Calculated properties

* AlPGeS (P3m1): HSE06+D3(BJ) calculated band gap Eg 1.23 eV